Calculated properties

Task: estimate the PBEsol result for Ba2MgCdAu4Zn2 (C222).
Answer: ρ_calc 9.477 g/cm^3, ⟨d_NN⟩ 2.834 Å, length of lattice vector a 6.191 Å, lattice parameter b 12.22 Å, unit cell dimension c 6.160 Å and average distance between Mg and its 4 nearest neighbours 2.677 Å

Q: What does rigid-ion Morse (force field) give for scandium zinc aluminum oxide (ScZnAlO4) (R3m) (+1.2% axial strain in the [0001] direction)?
A: The strain energy is 0.886 meV/atom and the uniaxial stress (+ tensile, − compressive) is 2.266 GPa.

Q: What does mBEEF give for Cs3TaSe2Po2 (Fmm2)?
A: The calculated minimum direct energy gap is 1.901 eV.

Task: estimate the PBEsol result for Sr3S2Se (P-3m1).
Answer: ρ_calc 4.069 g/cm^3, ⟨d_NN⟩ 3.011 Å, length of lattice vector a 4.273 Å, unit cell dimension c 10.48 Å and ⟨d_NN⟩ (Sr site, 6-fold coordination) 3.023 Å

Task: estimate the revM11 result for barium calcium arsenide (BaCa2As2) (P-3m1).
Answer: calculated minimum direct energy gap 6.779 eV

Task: estimate the r2SCAN+D4+SOC result for cesium indium phosphide (Cs3InP2) (Ibam).
Answer: average electron effective mass 0.24 m_e

Task: estimate the HSE06 result for InGa2P2Sb (Imm2) (-2.25% axial strain in the [010] direction).
Answer: lowest optical phonon frequency at Γ (imaginary shown as negative) 52.68 cm^-1

Task: estimate the PET-MAD-S 1.6 (machine-learned potential) result for cesium strontium calcium hydride (Cs2SrCaH6) (Fm-3m).
Answer: bulk modulus 21 GPa